Calculated properties

Within DFT (PBEsol), Ga₃ScO₆ in Cm (remark: doubtful) is found to have a hole eff. mass (directional harmonic avg.) of 1.031 m_0.